Computed values

- Zr2MoSi2 in P4/mbm, (310) surface: r2SCAN workfunction 4.22 eV
- double perovskite LiBa2ReO6 in Fm-3m: r2SCAN+rVV10 bulk modulus B 100 GPa